## α′-Ag3In, (111)-oriented surface, 9.6-Å-thick slab
PET-MAD-S 1.6 (machine-learned potential) results
γ_surf: 0.71 J/m^2

## Ti2CF2, neutral C vacancy in a sheet, 45-atom cell
HSE06 results
work function Φ: 4.40 eV

## MgSc4Ag in P4/mmm, #123, (101)-oriented surface, 12.6-Å-thick slab
HSE06 results
work function Φ: 3.15 eV

## Sc3In5 in Cmmm, #65
r²SCAN+SOC results
DOS near E_F (about ±0.4 eV): 0.572 states/eV per atom

## Sc9In3O2 in P-3m1, #164, sulfur incorporated on the oxygen sublattice (S_O), substitution level 1/4
HSE06 results
substitution energy: 2.51 eV

## Mo2V2S5Te3 in P3m1, #156, iodine incorporated on the tellurium sublattice (I_Te) (site 1 of 3), substitution level 1/9
r2SCAN results
DOS near E_F (about ±0.4 eV): 0.353 states/eV per atom
spin polarisation in the vicinity of the Fermi level: 0.51 %
net spin magnetisation per cell: 6.254 μB
largest on-site spin moment: 1.205 μB

## Cu4Hf2Se5S in Pm, #6
B1WC results
remark: doubtful: it includes the strain energy of another functional's geometry
Cu2HfS3–Cu2HfSe3 mixing energy (P21/m endmembers as reference): -0.366 meV atom⁻¹

## V2SnO6 in P-31m, #162, (11-20)-oriented surface, 4.9-Å-thick slab
r2SCAN results
average nearest-neighbor distance: 1.770 Å
slab thickness between the outermost nuclei: 4.464 Å
closest atom–atom distance: 1.660 Å

## Co4Ga3Ge in P4/mmm, #123, (110)-oriented surface, 10.0-Å-thick slab
PBEsol results
work function Φ: 4.85 eV

## TaNbMnB4 in Imm2
r2SCAN results
DOS near E_F (about ±0.4 eV): 0.244 states/eV per atom
spin polarisation in the vicinity of the Fermi level: -6.88 %
largest on-site spin moment: 2.735 μB

## K2MgSnTe4 in I-42m, #121, (100)-oriented surface, 12.8-Å-thick slab
HSE06 results
average nearest-neighbor distance: 2.988 Å
slab thickness between the outermost nuclei: 11.85 Å
closest atom–atom distance: 2.751 Å

## Mg3La3Au2In in P31m, #157
PBEsol results
DOS near E_F (about ±0.4 eV): 0.749 states/eV per atom